DFT results

Q: What does r2SCAN + spin-orbit coupling + Boltzmann transport with a constant relaxation time give for YCBr (C2/m) (r2SCAN-relaxed structure, b < a < c) (remark: the same calculation in r2SCAN missed its lab check on Hall coefficients for a constant mean free path; without dispersion, so weakly bound layers or chains may lie too far apart; so anisotropic that a polycrystal's value can lie far from the mean; numerically unsure, as it hardly conducts in one direction)?
A: The ordinary weak-field Hall coefficient at 295 K (negative if electron-like) (averaged over directions) is -1.87 ×10⁻¹⁰ m³/C.

Task: estimate the r2SCAN + spin-orbit coupling + Boltzmann transport with a constant mean free path result for Mo2CoB2 (Immm) (crystal structure from r²SCAN, cell edges a, b, c in order of increasing length) (remark: the same calculation in r2SCAN missed its lab check).
Answer: ordinary weak-field Hall coefficient at 295 K (negative if electron-like) (field along a) 0.748 ×10⁻¹⁰ m³/C, ordinary weak-field Hall coefficient at 295 K (negative if electron-like) (field along b) -0.407 ×10⁻¹⁰ m³/C, ordinary weak-field Hall coefficient at 295 K (negative if electron-like) (field along c) 1.88 ×10⁻¹⁰ m³/C and ordinary weak-field Hall coefficient at 295 K (negative if electron-like) (averaged over directions) 0.741 ×10⁻¹⁰ m³/C

Q: What does r2SCAN + Boltzmann transport with a constant mean free path give for Ir5Sn7 (I4mm) (r2SCAN structure) (remark: this method missed its lab check)?
A: The ordinary weak-field Hall coefficient at 295 K (negative if electron-like) (field along a) is 11.3 ×10⁻¹⁰ m³/C, the ordinary weak-field Hall coefficient at 295 K (negative if electron-like) (field along c) is 9.82 ×10⁻¹⁰ m³/C and the ordinary weak-field Hall coefficient at 295 K (negative if electron-like) (averaged over directions) is 10.8 ×10⁻¹⁰ m³/C.

Q: What does LAK + Boltzmann transport with a constant relaxation time give for Sc5Ge3 (P63/mcm) (r2SCAN structure) (remark: the same calculation in r2SCAN missed its lab check on Hall coefficients for a constant mean free path)?
A: The ordinary weak-field Hall coefficient at 295 K (negative if electron-like) (field along a) is -3.53 ×10⁻¹⁰ m³/C, the ordinary weak-field Hall coefficient at 295 K (negative if electron-like) (field along c) is -2.72 ×10⁻¹⁰ m³/C and the ordinary weak-field Hall coefficient at 295 K (negative if electron-like) (averaged over directions) is -3.26 ×10⁻¹⁰ m³/C.

Q: What does r2SCAN + Boltzmann transport with a constant mean free path give for LaNiAsO (P4/nmm) (r2SCAN structure) (remark: this method missed its lab check; the mean Hall coefficient's sign depends on the scattering that is assumed; the bands' parts of the mean Hall coefficient nearly cancel, so unequal scattering could change even its sign; so anisotropic that a polycrystal's value can lie far from the mean; numerically unsure, as it hardly conducts in one direction)?
A: The ordinary weak-field Hall coefficient at 295 K (negative if electron-like) (field along a) is 0.911 ×10⁻¹⁰ m³/C, the ordinary weak-field Hall coefficient at 295 K (negative if electron-like) (field along c) is -0.960 ×10⁻¹⁰ m³/C and the ordinary weak-field Hall coefficient at 295 K (negative if electron-like) (averaged over directions) is 0.287 ×10⁻¹⁰ m³/C.

Q: What does PBEsol + Boltzmann transport with a constant mean free path give for Li2AuSb (F-43m) (r2SCAN structure) (remark: the same calculation in r2SCAN missed its lab check; the lattice has imaginary phonons at 295 K in one or more functionals)?
A: The ordinary weak-field Hall coefficient at 295 K (negative if electron-like) is -16.8 ×10⁻¹⁰ m³/C.

Q: What does r2SCAN + Boltzmann transport with a constant mean free path give for CaIr3Si7 (R-3c) (r2SCAN-relaxed structure) (remark: this method missed its lab check)?
A: The ordinary weak-field Hall coefficient at 295 K (negative if electron-like) (field along a) is 3.08 ×10⁻¹⁰ m³/C, the ordinary weak-field Hall coefficient at 295 K (negative if electron-like) (field along c) is 8.06 ×10⁻¹⁰ m³/C and the ordinary weak-field Hall coefficient at 295 K (negative if electron-like) (averaged over directions) is 4.74 ×10⁻¹⁰ m³/C.

Task: estimate the HSE06 + Boltzmann transport with a constant mean free path result for HfBi2 (Pnnm) (r2SCAN structure, axes c < a < b) (remark: the same calculation in r2SCAN missed its lab check; without dispersion, so weakly bound layers or chains may lie too far apart; the mean Hall coefficient's sign depends on the scattering that is assumed; so anisotropic that a polycrystal's value can lie far from the mean).
Answer: ordinary weak-field Hall coefficient at 295 K (negative if electron-like) (field along a) 38.1 ×10⁻¹⁰ m³/C, ordinary weak-field Hall coefficient at 295 K (negative if electron-like) (field along b) 31.0 ×10⁻¹⁰ m³/C, ordinary weak-field Hall coefficient at 295 K (negative if electron-like) (field along c) 3.67 ×10⁻¹⁰ m³/C and ordinary weak-field Hall coefficient at 295 K (negative if electron-like) (averaged over directions) 24.2 ×10⁻¹⁰ m³/C

Q: What does PBEsol + Boltzmann transport with a constant mean free path give for NiPdSi (P-62m) (r2SCAN-relaxed structure) (remark: the same calculation in r2SCAN missed its lab check; the mean Hall coefficient's sign depends on the scattering that is assumed)?
A: The ordinary weak-field Hall coefficient at 295 K (negative if electron-like) (field along a) is 7.76 ×10⁻¹⁰ m³/C, the ordinary weak-field Hall coefficient at 295 K (negative if electron-like) (field along c) is -6.54 ×10⁻¹⁰ m³/C and the ordinary weak-field Hall coefficient at 295 K (negative if electron-like) (averaged over directions) is 2.99 ×10⁻¹⁰ m³/C.

Task: estimate the HSE06 + Boltzmann transport with a constant relaxation time result for LuB2C (Pbam) (relaxed using the r2SCAN functional, c the shortest axis and b the longest) (remark: the same calculation in r2SCAN missed its lab check on Hall coefficients for a constant mean free path; so anisotropic that a polycrystal's value can lie far from the mean).
Answer: ordinary weak-field Hall coefficient at 295 K (negative if electron-like) (field along a) -0.922 ×10⁻¹⁰ m³/C, ordinary weak-field Hall coefficient at 295 K (negative if electron-like) (field along b) 2.15 ×10⁻¹⁰ m³/C, ordinary weak-field Hall coefficient at 295 K (negative if electron-like) (field along c) 2.83 ×10⁻¹⁰ m³/C and ordinary weak-field Hall coefficient at 295 K (negative if electron-like) (averaged over directions) 1.35 ×10⁻¹⁰ m³/C

Task: estimate the RPBE + Boltzmann transport with electron-phonon scattering result for Li2AuIn (F-43m) (remark: the same calculation in r2SCAN missed its lab check on Hall coefficients for a constant mean free path; the phonons aren't converged).
Answer: ordinary weak-field Hall coefficient at 295 K (negative if electron-like) 1.42 ×10⁻¹⁰ m³/C and phonon-limited Hall mobility at 295 K 12 cm²/(V s)

Q: What does r2SCAN + Boltzmann transport with a constant relaxation time give for Zr5Pb3 (P6_3/mcm) (r2SCAN-relaxed structure) (remark: this method missed its lab check on Hall coefficients for a constant mean free path; a component's sign depends on the scattering that is assumed)?
A: The ordinary weak-field Hall coefficient at 295 K (negative if electron-like) (field along a) is 0.470 ×10⁻¹⁰ m³/C, the ordinary weak-field Hall coefficient at 295 K (negative if electron-like) (field along c) is 13.8 ×10⁻¹⁰ m³/C and the ordinary weak-field Hall coefficient at 295 K (negative if electron-like) (averaged over directions) is 4.92 ×10⁻¹⁰ m³/C.

Q: What does PBEsol + Boltzmann transport with a constant mean free path give for YRu3B2 (P6/mmm) (r2SCAN-relaxed structure) (remark: the same calculation in r2SCAN missed its lab check)?
A: The ordinary weak-field Hall coefficient at 295 K (negative if electron-like) (field along a) is 0.470 ×10⁻¹⁰ m³/C, the ordinary weak-field Hall coefficient at 295 K (negative if electron-like) (field along c) is -0.014 ×10⁻¹⁰ m³/C and the ordinary weak-field Hall coefficient at 295 K (negative if electron-like) (averaged over directions) is 0.309 ×10⁻¹⁰ m³/C.

Q: What does r2SCAN + Boltzmann transport with a constant relaxation time give for CsCl-type MgAu (r2SCAN-relaxed structure) (remark: this method missed its lab check on Hall coefficients for a constant mean free path)?
A: The ordinary weak-field Hall coefficient at 295 K (negative if electron-like) is -0.591 ×10⁻¹⁰ m³/C.

Task: estimate the LAK + Boltzmann transport with a constant relaxation time result for C36 NbZn2 (P6_3/mmc) (r2SCAN-relaxed structure) (remark: the same calculation in r2SCAN missed its lab check on Hall coefficients for a constant mean free path; the mean Hall coefficient's sign depends on the scattering that is assumed).
Answer: ordinary weak-field Hall coefficient at 295 K (negative if electron-like) (field along a) 0.241 ×10⁻¹⁰ m³/C, ordinary weak-field Hall coefficient at 295 K (negative if electron-like) (field along c) -8.89 ×10⁻¹⁰ m³/C and ordinary weak-field Hall coefficient at 295 K (negative if electron-like) (averaged over directions) -2.81 ×10⁻¹⁰ m³/C

Task: estimate the r2SCAN + Boltzmann transport with a constant relaxation time result for LaMgSi2 (I41/amd) (r2SCAN structure) (remark: this method missed its lab check on Hall coefficients for a constant mean free path; so anisotropic that a polycrystal's value can lie far from the mean).
Answer: ordinary weak-field Hall coefficient at 295 K (negative if electron-like) (field along a) -3.45 ×10⁻¹⁰ m³/C, ordinary weak-field Hall coefficient at 295 K (negative if electron-like) (field along c) -4.42 ×10⁻¹⁰ m³/C and ordinary weak-field Hall coefficient at 295 K (negative if electron-like) (averaged over directions) -3.78 ×10⁻¹⁰ m³/C

Q: What does r2SCAN + Boltzmann transport with electron-phonon scattering give for ζ′-Au5Sn (remark: this method missed its lab check on Hall coefficients for a constant mean free path)?
A: The ordinary weak-field Hall coefficient at 295 K (negative if electron-like) (field along a) is -1.13 ×10⁻¹⁰ m³/C, the ordinary weak-field Hall coefficient at 295 K (negative if electron-like) (field along c) is 0.043 ×10⁻¹⁰ m³/C, the ordinary weak-field Hall coefficient at 295 K (negative if electron-like) (averaged over directions) is -0.736 ×10⁻¹⁰ m³/C and the phonon-limited Hall mobility at 295 K (from the means over directions) is 4.5 cm²/(V s).

Task: estimate the r2SCAN + Boltzmann transport with a constant relaxation time result for Mg3FeAl9Si5 (P-62m) (r2SCAN-relaxed structure) (remark: this method missed its lab check on Hall coefficients for a constant mean free path).
Answer: ordinary weak-field Hall coefficient at 295 K (negative if electron-like) (field along a) 6.93 ×10⁻¹⁰ m³/C, ordinary weak-field Hall coefficient at 295 K (negative if electron-like) (field along c) -8.55 ×10⁻¹⁰ m³/C and ordinary weak-field Hall coefficient at 295 K (negative if electron-like) (averaged over directions) 1.77 ×10⁻¹⁰ m³/C

Q: What does r2SCAN + Boltzmann transport with a constant relaxation time give for Zr5Sn3N (P6_3/mcm) (r2SCAN-relaxed structure) (remark: this method missed its lab check on Hall coefficients for a constant mean free path)?
A: The ordinary weak-field Hall coefficient at 295 K (negative if electron-like) (field along a) is 0.656 ×10⁻¹⁰ m³/C, the ordinary weak-field Hall coefficient at 295 K (negative if electron-like) (field along c) is 8.52 ×10⁻¹⁰ m³/C and the ordinary weak-field Hall coefficient at 295 K (negative if electron-like) (averaged over directions) is 3.28 ×10⁻¹⁰ m³/C.

Task: estimate the PBEsol + Boltzmann transport with a constant relaxation time result for CaPd2As2 (I4/mmm) (r2SCAN structure) (remark: the same calculation in r2SCAN missed its lab check on Hall coefficients for a constant mean free path).
Answer: ordinary weak-field Hall coefficient at 295 K (negative if electron-like) (field along a) -0.122 ×10⁻¹⁰ m³/C, ordinary weak-field Hall coefficient at 295 K (negative if electron-like) (field along c) -0.404 ×10⁻¹⁰ m³/C and ordinary weak-field Hall coefficient at 295 K (negative if electron-like) (averaged over directions) -0.216 ×10⁻¹⁰ m³/C

Task: estimate the r2SCAN + spin-orbit coupling + Boltzmann transport with a constant relaxation time result for Ta3Sn (Pm-3n) (r2SCAN structure) (remark: the same calculation in r2SCAN missed its lab check on Hall coefficients for a constant mean free path).
Answer: ordinary weak-field Hall coefficient at 295 K (negative if electron-like) 4.17 ×10⁻¹⁰ m³/C

Q: What does PBEsol + Boltzmann transport with a constant mean free path give for Sc2Ir5SiB2 (P4/mbm) (r2SCAN-relaxed structure) (remark: the same calculation in r2SCAN missed its lab check; so anisotropic that a polycrystal's value can lie far from the mean)?
A: The ordinary weak-field Hall coefficient at 295 K (negative if electron-like) (field along a) is -1.72 ×10⁻¹⁰ m³/C, the ordinary weak-field Hall coefficient at 295 K (negative if electron-like) (field along c) is -16.5 ×10⁻¹⁰ m³/C and the ordinary weak-field Hall coefficient at 295 K (negative if electron-like) (averaged over directions) is -6.64 ×10⁻¹⁰ m³/C.

Task: estimate the PBEsol + Boltzmann transport with a constant relaxation time result for Ca2Pd2In (C2/c) (relaxed using the r2SCAN functional, b the shortest axis and a the longest) (remark: the same calculation in r2SCAN missed its lab check on Hall coefficients for a constant mean free path; the mean Hall coefficient's sign depends on the scattering that is assumed).
Answer: ordinary weak-field Hall coefficient at 295 K (negative if electron-like) (averaged over directions) -3.82 ×10⁻¹⁰ m³/C

Task: estimate the LAK + Boltzmann transport with a constant relaxation time result for ZrTe3 (P2_1/m) (r2SCAN-relaxed structure, b < a < c) (remark: the same calculation in r2SCAN missed its lab check on Hall coefficients for a constant mean free path; without dispersion, so weakly bound layers or chains may lie too far apart; a component's sign depends on the scattering that is assumed; so anisotropic that a polycrystal's value can lie far from the mean; numerically unsure, as it hardly conducts in one direction).
Answer: ordinary weak-field Hall coefficient at 295 K (negative if electron-like) (averaged over directions) -16.1 ×10⁻¹⁰ m³/C